optB86b-vdW on r2SCAN geometries gives cobalt diffusing by the vacancy mechanism in tantalum diboride in P6/mmm (on Ta's site, paired with a vacancy of Ta) (remark: not checked against measurements) a solute–vacancy binding enthalpy at 0 K (positive when the pair is bound) of -0.25 eV.
PBEsol on HSE06 geometries gives the aluminum–nitrogen complex (Al_Ga–N_i) in gallium nitride (charge +2, spin 1/2, about C1 symmetry, nucleus: N with 1 N at 1.18 Å and 1 Al at 1.91 Å, part of the defect and with the most spin) an a_iso(¹⁴N) of 10.1 MHz, a ¹⁴N anisotropic hyperfine constant b (A∥ = a + 2b) of 26.3 MHz, a ¹⁴N nuclear quadrupole coupling constant of 4.81 MHz and a Voronoi atomic spin population ρ of 0.484 electrons.
rev-vdW-DF2//r2SCAN+rVV10 predicts that the reaction Hf(NMe2)4 → C8H23HfN4* + H* (by C-H scission; Hf(NMe2)4 = tetrakis(dimethylamido)hafnium) at a full inhibitor layer of acetylacetone (enol) (bound by Hacac → C5H7O2* + ½ H2; 2.7 per nm²), less one molecule per cell, on bare Co(0001) (1.47 nm² cell) (remark: not checked against measurements) has an ETS relative to the separated reactants of -0.23 eV, an activation barrier from the adsorbed state of 0.15 eV and an adsorbed-product state energy with respect to the isolated reactants of -0.80 eV.
PBE0-D3(BJ) predicts that the gas-phase reaction In(iPr-fmd)3 + HF → InF(iPr-fmd)2 + HiPr-fmd (iPr-fmd: N,N'-diisopropylformamidinato) (remark: not checked against measurements) has a 298 K reaction enthalpy of 6.0 kJ mol⁻¹ and an entropy change of the reaction at 298 K and 1 bar of 95 J/(mol K).
PBEsol ΔSCF on r2SCAN+rVV10 geometries predicts that an O atom (bonded to Mo) of intact adsorbed MoO2Cl2 on fluorinated monoclinic HfO2(001), with 7.6 bridging F per nm² (coverage 0.95 per nm²) (remark: not checked against measurements; one of several forms of this termination; the surface is metastable, as it has a lower form; partly dissociated, with a bond stretched by over 18%) has an O 1s binding energy shift relative to O bonded to Mo in gas-phase MoO2Cl2 of -1.10 eV.
HSE06 on r2SCAN geometries gives a Zn atom (bonded to 4 O at 1.93 to 2.11 Å) (the higher in coupling of 2 such) in a-In–Ga–Zn–O with cation ratio In:Ga:Zn = 1:1:2 (defect-free, quenched sample 4) (remark: such values missed their lab check; a learned potential made the glass; the sign means little, as η is near 1) a ⁶⁷Zn quadrupole coupling constant (C_Q) of 18.8 MHz.
r2SCAN on r2SCAN+rVV10 geometries predicts that a Si atom (in SiH3; bonded to 3 H, and to O of the surface) of reacted SiH4 (split into SiH3 (on O) and H (on Si)) on SiO2 (amorphous, dried, strained and exposed Si, free OH: 1.4/nm²) (coverage 0.69 per nm²) (remark: one small patch, and a learned potential made the glass; the surface is metastable, as it has a lower form; other products may be lower) has a ground-state Bader charge of Si of 2.79 e, a Si Bader charge (core-hole state, incl. hole charge) of 2.14 e and an adsorbate Bader electron gain in the core-hole state (overstates charge transfer) of 0.27.
PBEsol ΔSCF on r2SCAN+rVV10 geometries gives a C atom (bonded to 2 H, N and C) of intact adsorbed BuNH2 on amorphous Al2O3 with 7.2 OH per nm² (coverage 0.90 per nm²) (remark: not checked against measurements; one small patch, and a learned potential made the glass; the surface is metastable, as it has a lower form) a core-level C 1s binding-energy shift (relative to C bonded to 2 H, N and C in gaseous BuNH2) of 0.34 eV.
ωB97M-V/SMD//B3LYP-D4 predicts that the aqueous cleavage of the Si-N bond of Si(OH)2-NH in the ring Si(OH)2NH(SiH2NH)2 (a cluster model of silicon nitride) by water (3 further explicit waters, in pure water, direct path with no adduct) (remark: this method missed its lab check; ωB97M-V's Si-N barriers are far below those from measured etch rates) has a gas-phase electronic component of the free-energy barrier at 25 °C of 67.4 kJ mol⁻¹, a continuum solvation contribution to the Gibbs energy of activation at 25 °C of -25.4 kJ mol⁻¹, a ZPE contribution to ΔG‡ at 25 °C of 6.2 kJ mol⁻¹, a thermal enthalpy contribution to ΔG‡ at 25 °C of -1.2 kJ mol⁻¹ and a −TΔS‡ at 25 °C of 46.5 kJ mol⁻¹.
ωB97X-D3(BJ) gives gaseous WCl4Br (name: bromotetrachlorotungsten) a ZPE of 0.171 eV, a lowest vibrational frequency in the harmonic approximation of 55 cm^-1 and a largest harmonic wavenumber of 434 cm^-1.
RPBE//r2SCAN+rVV10 predicts that the reaction Co(TMEDA)* + 2 Cl* → CoCl2(TMEDA)(g) (TMEDA = tetramethylethylenediamine) at the added Co atom (originally bonded to 4 Cl) on CoCl2(10-14) with a single CoCl2 unit added (1.49 nm² cell) (remark: not checked against measurements; its electronic state is in doubt) has an E_des(etch product) of 0.00 eV.
r2SCAN+rVV10 predicts that Mo(CO)6 on freestanding 1L-WSe2 (coverage 0.66 per nm², intact) (remark: not checked against measurements) has an adsorbate binding energy Eb (more negative = stronger binding) of -0.37 eV.
HSE predicts that Sn on Si's site next to interstitial F in diamond cubic Si in Fd-3m (charge 0, spin 1/2, about Cs symmetry, nucleus: Si with 4 Si at 2.33 to 2.36 Å, 5.44 Å from the atom with the most spin) (remark: this charge is never the stable one; probably depends on the cell's size) has a Voronoi atomic spin population ρ of 0.017 electrons, a PAW-sphere s spin population of the atom of 0.004 electrons and a site-projected net spin of p character (PAW sphere) of 0.005 electrons.
a collision-limit estimate on CCSD(T)//PBE0-D3(BJ) gives the gas-phase reaction SnCl4(thf) → SnCl4 + THF (thf: tetrahydrofuran) (remark: not checked against measurements) a log10 of the upper-bound first-order rate constant (s⁻¹) in the high-pressure limit at 200 °C of 12.3.
LC-ωPBE-D3(BJ)/SMD//B3LYP-D4 gives the cleavage of the Hf–O bond of the hafnium silicate cluster model HfF3-OSi(OH)3 by OH⁻ in water (3 further explicit waters, etchant at 1 mol/L, hydrolysis) (remark: this method missed its lab check; the change with temperature is unreliable; rough, as its top isn't a saddle; the metal has fewer neighbors than in many solids, so may react far more easily than its film; the metal may hold too few waters; ωB97M-V's barriers on metals are below measured ones; forms with a further bridge, which can be much lower, were left out) a decadic logarithm of the Eyring–Polanyi rate per bond in s⁻¹ at 80 °C with etchant at 1 mol dm⁻³ of 4.6.
rev-vdW-DF2 predicts that Ru(Me-amd)(CO)2 adsorbed on Ru(0001) (Me-amd: N,N'-dimethylacetamidinate) has a d(Ru–C) in the adsorbate of 1.88 Å, a longest C-O bond length in the adsorbate of 1.26 Å and a d(Ru–O) in the adsorbate of 2.16 Å.
ωB97M-V/SMD//B3LYP-D4 with no outer waters gives the C3H3N2⁻ anion in water (singlet; ligand, in any protonation state: imidazole) an IAO charge on the most negative donor atom of -0.58 e.
binary-encounter-Bethe (BEB) theory on Hartree-Fock orbitals with an ωB97M-V threshold predicts that gaseous SiH2(OEt)2 (name: diethoxysilane) (remark: not checked against measurements) has an electron-impact TICS at 12 eV of 0.152 Å², an electron-impact TICS at 15 eV of 1.17 Å², an electron-impact TICS at 20 eV of 4.49 Å², an electron-impact TICS at 30 eV of 10.1 Å², an electron-impact TICS at 50 eV of 15.1 Å² and an electron-impact TICS at 70 eV of 16.4 Å².
PBEsol on rescaled r2SCAN geometries (VASP) gives Pd interstitial at the (111) coherent twin boundary in germanium in Fd-3m (charge 0) (remark: not checked against measurements; the reference site may not be converged) a defect–fault interaction energy at the energetically preferred fault site, negative if attractive of -0.074 eV.
PBEsol on r2SCAN geometries predicts that Cu migration by the vacancy mechanism in CoSi2 in Fm-3m (on Si's site, paired with a vacancy of Si) (remark: not checked against measurements; a structure wasn't relaxed in its final electronic state; activation energies built on it missed their lab check) has a migration barrier in all three dimensions of 1.37 eV and a peak energy of the highest impurity–vacancy exchange step, measured from the most strongly bound impurity–vacancy pair of 1.37 eV.
transition-state theory on optB88-vdW//r2SCAN+rVV10 (no better than guessing on published processes) gives the initial uptake of AsH3 with no inhibitor on clean p(2×2)-reconstructed Ge(100) surface with asymmetric dimers compared with amorphous SiO2 bearing 4.1 OH groups per nm² (precursor at 10 Pa) (remark: r2SCAN+rVV10 missed its lab check on sticking probabilities; first steps on ideal surfaces, not a film's selectivity; one patch of a glass that a learned potential made; the limits are for a further step that takes 1 s or no time; the slab has a lower form; this approach missed its lab check on selectivity; uptake on bare Ge may be too low) a lower-bound log10 uptake selectivity (rate on bare Ge over rate on SiO2) at 400 °C of 9.6, a lower-bound log10 uptake selectivity (rate on bare Ge over rate on SiO2) at 500 °C of 6.7, a lower-bound log10 uptake selectivity (rate on bare Ge over rate on SiO2) at 600 °C of 4.4, an upper bound on log10 of the ratio of the uptake rate on bare Ge to that on SiO2 at 400 °C of 16.5, an upper bound on log10 of the ratio of the uptake rate on bare Ge to that on SiO2 at 500 °C of 14.3 and an upper bound on log10 of the ratio of the uptake rate on bare Ge to that on SiO2 at 600 °C of 12.6.
r2SCAN+rVV10 predicts that polar orthorhombic ZrO2 (space group 29) with cation-site La at 12.5% and compensating O vacancies on 3.12% of the O sublattice ((001) film at +2% biaxial strain, one quasi-random Zr28La4O62 cell) (remark: the polar phase is strongly distorted) has an average Born effective charge of La of 4.24 e, an average Born effective charge of Zr of 5.33 e and an average Born effective charge of O of -2.68 e.
LAK + Boltzmann transport with a constant mean free path gives PtPb4 in P4/nbm (r2SCAN structure) (remark: not checked against measurements) a relative resistivity change in a transverse magnetic field (orbital effect, averaged over three axes, B times mean free path of 100 T nm) of 5.2 %, a relative resistivity change in a transverse magnetic field (orbital effect, averaged over three axes, B times mean free path of 1000 T nm) of 100 %, an orbital Δρ∥/ρ0 averaged over three axes at Bℓ = 100 T·nm of 2.7 % and an orbital Δρ∥/ρ0 averaged over three axes at Bℓ = 1000 T·nm of 32 %.
PBEsol ΔSCF on r2SCAN+rVV10 geometries predicts that an N atom (in C12H29N3Ta; bonded to 2 C and Ta, and to Ti of the surface) of reacted Ta(NtBu)(NEt2)3 (split into C12H29N3Ta (on Si and Ti) and C4H10N (on Si and Ti)) on pristine (001) facet of C54-type TiSi2 (coverage 0.64 per nm²) (remark: not checked against measurements; the thin slab distorts; the surface is metastable, as it has a lower form; other products may be lower) has a core-level N 1s binding-energy shift (relative to N bonded to 2 C and Ta in gaseous Ta(NtBu)(NEt2)3, after adding the adsorbate-free surface's work function) of -0.48 eV.